First-principles data

With r2SCAN+rVV10, we obtain for NiNb3S6 (P6322) an energy of formation of -1.22 eV per atom.